According to DD-PBE0 on HSE06 geometries, Tc on In's site in bixbyite In2O3 [Ia-3] (charge +2, spin 1, on the In site with 6 O at a mean 2.19 Å, about C2 symmetry) has an integrated spin density summed over all In sites of 0.05 electrons, an integrated spin density summed over all O sites of 0.39 electrons and an integrated spin density summed over all Tc sites of 1.56 electrons.